First-principles data

Substitutional N solute on the C site at a coherent (111) twin boundary in carbon (C) [No. 227] (charge state 0, with its electron or hole retained, as under heavy doping) was studied in r²SCAN, where its magnetic moment of N (on the site nearest the fault plane) equals 0.19 μB and its magnetic moment of N (far from the fault) equals 0.18 μB.